Computed values

orthorhombic Cd2SnO4, platinum atom occupying a tin lattice site, 1 in 4 | r2SCAN | calculated largest energy gap near the Fermi level 0.677 eV | calculated ε(lowest unoccupied) − ε(highest occupied) 0.677 eV